| Crystal | Symmetry | System | Theory | Remark | Result |
|---|---|---|---|---|---|
| amorphous In-Ga-Zn-O (In:Ga:Zn = 1:4:1) | - | O atom (of a hydroxyl; neighbours Ga at 1.92 Å (which has 5 O), Ga at 2.04 Å (5 O), In at 2.55 Å (6 O); H at 0.991 Å; 0.99 Å from the defect) at interstitial H (charge -1; as a hydroxyl; nearest metals Ga at 2.4 Å, Ga at 2.5 Å, In at 2.6 Å, Ga at 2.7 Å and In at 2.9 Å) | HSE06 on r²SCAN geometries | such values missed their lab check; a learned potential made the glass; metals trap two of the electrons, and in HSE06 such forms are almost never as stable as charge +1; includes a lasting rearrangement of the glass; the sign means little, as η is near 1 | nuclear quadrupole coupling constant C_Q of ¹⁷O 4.65 MHz; asymmetry ηQ of the quadrupole coupling tensor 0.97 |
| gaseous GeF2Br⁻ | - | singlet, anion of: bromodifluorogermyl radical | ωB97X-D3(BJ) | - | harmonic vibrational wavenumber (mode 1 of 6, in increasing order) 140 cm⁻¹; harmonic vibrational wavenumber (mode 2 of 6, in increasing order) 151 cm⁻¹; harmonic vibrational wavenumber (mode 3 of 6, in increasing order) 232 cm⁻¹; harmonic vibrational wavenumber (mode 4 of 6, in increasing order) 256 cm⁻¹; harmonic vibrational wavenumber (mode 5 of 6, in increasing order) 560 cm⁻¹; harmonic vibrational wavenumber (mode 6 of 6, in increasing order) 591 cm⁻¹ |
| oxygen vacancy in amorphous mixed Ga–Zn oxide, metal ratio Ga:Zn = 1:2 | - | 156-atom model no. 5 | DD-PBE0 + transition-state theory with r²SCAN prefactors | a learned potential made the glass; not checked against measurements | log10 of the defect diffusion coefficient in cm²/s at 100 °C, with the Fermi level at the CBM and trapping at charge 0 -39.4; log10 of the defect diffusion coefficient in cm²/s at 200 °C, with the Fermi level at the CBM and trapping at charge 0 -30.9; log10 of the defect diffusion coefficient in cm²/s at 300 °C, with the Fermi level at the CBM and trapping at charge 0 -25.4; log10 of the defect diffusion coefficient in cm²/s at 400 °C, with the Fermi level at the CBM and trapping at charge 0 -21.5 |
| an isolated pair of neutral S and Lu atoms | - | lowest electronic state found | scalar-relativistic r²SCAN | - | highest occupied molecular orbital (HOMO) energy at r = 1.2 Å -3.81 eV; highest occupied molecular orbital (HOMO) energy at r = 1.3 Å -4.10 eV; highest occupied molecular orbital (HOMO) energy at r = 1.4 Å -4.03 eV; highest occupied molecular orbital (HOMO) energy at r = 1.5 Å -4.17 eV; highest occupied molecular orbital (HOMO) energy at r = 1.6 Å -4.05 eV; highest occupied molecular orbital (HOMO) energy at r = 1.8 Å -4.15 eV |
| O_Ru defect 0.3 Å below the Ru(10-11) surface | - | oxygen relaxes away from the ideal site | r²SCAN+rVV10 on rescaled rev-vdW-DF2 geometries | the same calculation in rev-vdW-DF2 missed its lab check on pure metals; metastable, as the impurity lies lower away from the site | substitution energy of O for Ru (O referenced to gas-phase H₂O minus H₂, Ru to solid Ru) 0.76 eV; E_segr from a like site at 4.4 Å depth to this site (negative if exothermic) -3.11 eV |
| TaSi2 | P6222 | interstitial F, another low site, F next to 2 Si and 1 Ta, 1.16 Å from the nearest ideal Si site | RPBE on rescaled r²SCAN geometries | not checked against measurements | relative energy E_rel with respect to the site most favoured by r2SCAN (F with 1 Si and 2 Ta neighbours, no zero-point correction) 0.13 eV |
| bare monoclinic HfO2(-111) | - | reaction Hf* + 2 Al(CH3)3(g) → [2 Al in Hf's place, with 2 CH3 adsorbed]* + Hf(CH3)4(g) at a top Hf atom (originally bonded to 6 O), 1.31 nm² cell | rev-vdW-DF2//r²SCAN+rVV10 | not checked against measurements; a state may be metastable | energy of reaction for the conversion -0.05 eV |
| bixbyite indium(III) oxide | No. 206 | N at an interstitial site (Nᵢ), charge 0, spin 1/2, about C1 symmetry, nucleus: O with 4 In at 2.13 to 2.24 Å, 2.88 Å from the atom with the most spin | r²SCAN on HSE06 geometries | - | ¹⁷O NQCC 1.56 MHz; Voronoi atomic spin population ρ 0.018 electrons |
| Cl-atom loss on electron ionization of gaseous MoF₂Cl₂ (products: MoF₂Cl⁺ + Cl + 2 e⁻) | - | - | r²SCAN-D4//ωB97X-D3(BJ) | not checked against measurements | thermochemical threshold Eth(0 K) 12.62 eV |
| α-cristobalite SiO2(101) with 4.9 single silanols per nm² | - | etch step (*O)3Si(OH) + COF2(g) → (*O)3SiF + COF(OH)(g) (COF2 replacing OH), 1.63 nm² cell | ωB97M-V//r²SCAN+rVV10 | not checked against measurements | adsorption energy E_ads prior to reaction, with negative values for exothermic adsorption -0.42 eV; energy of reaction between the separated reactants and the separated products -0.69 eV; ΔE from separated reactants to adsorbed products, prior to desorption -1.39 eV; desorption energy of the gaseous reaction product 0.70 eV |
| reaction TaFCl(g) + e⁻ → TaF⁺(g) + Cl⁻(g) + e⁻ | - | - | r²SCAN-D4//ωB97X-D3(BJ) | not checked against measurements; a ground state's spin is unsure | thermochemical threshold Eth(0 K) 9.16 eV |
| beta-silicon nitride | - | C at an interstitial site (Cᵢ), total magnetic moment 1 μB for q = +3 and 0 μB for q = +2, metastable configuration at q = +2 | r2SCAN meta-GGA | this method missed its lab check | triple donor level (+3/+2) above Ev 0.01 eV; triple donor level (+3/+2) below Ec 4.98 eV |